Simulation summary

compound & theory & interatomic distance from boron to the fluorine atom of the leaving ligand in the reactant [Å] & Σ(Wiberg-Mayer bond orders) to the leaving ligand & relaxed stretching force constant of the bond being broken [N/m] & total Bader charge of the departing ligand in the reactant complex [e] & vertical electronic dissociation energy (unrelaxed fragments) [kJ/mol] \\
\hline
gas-phase reaction BF3 → BF2 + F & PBE0-D3(BJ) & 1.311 & 0.97 & 722 & -0.83 & 701 \\